At the DFT (r2SCAN) level, trigonal Mg2ZnSb2 (P3m1, #156) shows an electron effective mass in the ab plane of 0.18 m0 and a me*[001] of 0.16 m0.